Calculated properties

When the reaction CH3CHCH* → CH2CHCH* + H* on Al/Ni-terminated NiAl(110) is calculated with harmonic transition-state theory on optB88-vdW//rev-vdW-DF2 (remark: the same calculation in rev-vdW-DF2 missed its lab check on barriers), the log10 of the forward rate constant in s⁻¹ (200 °C) is -0.6, the log10 of the forward rate constant in s⁻¹ (300 °C) is 1.7, the log10 of the forward rate constant in s⁻¹ (400 °C) is 3.3 and the log10 of the backward rate constant in s⁻¹ (300 °C, per site at unit coverages) is 4.1.
We ran r²SCAN on interstitial Cl in ferroelectric LiTaO₃ [R3c, No. 161] (remark: the guest may have taken a host atom's site) and found that its Bader charge of the Cl atom (defect charge +3) is 1.01 e, its Bader charge of the Cl atom (defect charge +2) is 0.56 e and its Bader charge of the Cl atom (defect charge +1) is 0.18 e.
When an adatom of Y on free-standing monolayer 2H-MoS2 is calculated with rev-vdW-DF2 (remark: the same atoms are lower as another defect; not checked against measurements), the formation energy when neutral (from hcp Y) is 1.66 eV.
When Au(111) slab is calculated with r2SCAN+rVV10, the work function is 5.18 eV.
When the gas-phase reaction [GaCl2(NEt2)]2 → 2 GaCl2(NEt2) is calculated with a collision-limit estimate on r2SCAN-D4//PBE0-D3(BJ) (remark: not checked against measurements), the log10 of an upper bound on the high-pressure rate constant in s⁻¹ (200 °C) is -4.4, the log10 of an upper bound on the high-pressure rate constant in s⁻¹ (300 °C) is 0.0 and the log10 of an upper bound on the high-pressure rate constant in s⁻¹ (400 °C) is 3.0.
When an In atom occupying a Hf lattice site in monoclinic HfO₂ (charge 0, spin 1/2, about C1 symmetry, nucleus: Hf with 7 O at 2.07 to 2.18 Å, 2.07 Å from the atom with the most spin) is calculated with r2SCAN on HSE06 geometries (remark: a lower, rearranged state exists), the net spin on the atom (in its Voronoi cell) is -0.016 electrons.
We ran RPBE at r2SCAN's lattice on interstitial H next to interstitial O in beta-Si3N4 [P63/m] (charge +1, C1 symmetry) and found that its distance H···N (to the nearest acceptor that the defect's H faces) is 2.018 Å and its bond length O-H (at the defect) is 0.989 Å.
When a single H₂O molecule on a free-standing h-BN monolayer with a pore formed by removing one six-membered ring and passivating each of the 6 edge atoms with one H (in the physisorbed state) is calculated with HSE06-D3(BJ) on r2SCAN+rVV10 geometries, the computed gap between the filled and empty levels at Γ (in a periodic sheet of 72 atoms) is 5.58 eV.
When the gas-phase reaction Sn(NMe2)2 → SnH(NMe2) + MeN=CH2 is calculated with r2SCAN-D4//PBE0-D3(BJ) (remark: not checked against measurements; the saddle lies below the separated products), the activation enthalpy at 298 K (one step) is 130.8 kJ/mol.
When planar-constrained hexagonal h-GaN with 33.3% of the cations replaced by Y (in-plane cell vectors of the wurtzite phase's (0001) plane scaled by -2% biaxial strain, one special quasi-random Ga₃₂Y₁₆N₄₈ cell) is calculated with r2SCAN+rVV10 (remark: the same calculation in HSE06 missed its lab check), the computed band gap (counting any defect levels) is 1.78 eV.
We ran ωB97M-V/C-PCM//B3LYP-D4 on HF-induced splitting of Ga(OH)₂(H₂O)-NH₂ (GaN model cluster) at its Ga–N bond under aqueous conditions (3 additional explicit H₂O, etchant at 1 mol L⁻¹, path starting with binding of the new group at the metal center) (remark: this method missed its lab check; the change with temperature is unreliable; the metal has fewer neighbors than in many solids, so may react far more easily than its film; the metal may hold too few waters; ωB97M-V's barriers on metals are below measured ones) and found that its log10 of the Eyring rate per bond in s⁻¹ (80 °C, 1 mol/L of etchant) is 6.9.
When the transition state of the gas-phase reaction Mo(MeCp)(CO)(NO) + Si(OH)2(OSiH3)2 → MoH(OSi(OH)(OSiH3)2)(MeCp)(CO)(NO) (singlet path; second reactant: a molecular model of a geminal silanol; surface modeled: silica) is calculated with ωB97X-D3(BJ), the magnitude of the imaginary frequency is 1334 cm-1, the C-H distance (additional bond between the two reactants) is 1.74 Å, the C-H Mayer bond order (additional bond between the two reactants) is 0.21 and the total Hirshfeld charge on the first reactant's atoms is 0.20 e.